Simulation summary

amorphous InGaZnO4 with 6.9 OH per nm², band of the O-H stretch of OH bonded to Ga and In (one mode per cell) at the reacting site before the step O-SiH2(NEt2)* + H2O → O-SiH2(OH)* + HNEt2 (earlier: SiH2(NEt2)2 binds at O-H and loses NEt2 as HNEt2), 1.2 nm² cell
functional: rev-vdW-DF2
remark: not checked against measurements; one small patch, and a learned potential made the glass
infrared intensity per cell for polarization perpendicular to the surface: 13 km/mol

bare InP(110), band of the rock of CH3 bonded to Si (the 2nd highest in wavenumber of 4 such; 2 modes per cell) at the reacting site after the step SiMe3(NMe2) → SiMe3* + NMe2*, in-plane cell area of 1.5 nm²
functional: rev-vdW-DF2
remark: the product may have lower forms
intensity-weighted harmonic frequency ΣI_iω_i/ΣI_i: 824 cm-1